DFT results

## threefold-coordinated Ge with two Si and one Ge neighbours and an unpaired dangling bond, near SiO2 on relaxed Si0.5Ge0.5(001), 0.5 Å into the Si0.5Ge0.5 from interface 2, total charge -1, reaction: Ge-H + H in a bond of the channel → bare Ge + H2
r²SCAN results
remark: one path at one site in one model; the bonds that change differ from those named; may include a change elsewhere in the stack; the same calculation in HSE06 missed its lab check
energy of the initial state relative to the neutral dangling bond alone, H2 in the gas and an electron at the conduction edge of Si0.5Ge0.5: 0.04 eV
energy of the transition state relative to the neutral dangling bond alone, H2 in the gas and an electron at the conduction edge of Si0.5Ge0.5: 1.03 eV
energy of the final state relative to the neutral dangling bond alone, H2 in the gas and an electron at the conduction edge of Si0.5Ge0.5: -0.36 eV